Simulation summary

Ag3Au (#59) by r2SCAN => D(EF) 0.26 per eV per atom
BaMgZn2 (Pnma) by r2SCAN => D(EF) 0.49 per eV per atom
Sn4TeSe4 (I4/m) by r²SCAN+rVV10 => D(EF) 0.41 per eV per atom
LaAuAl3 (#107) by r2SCAN => D(EF) 0.24 per eV per atom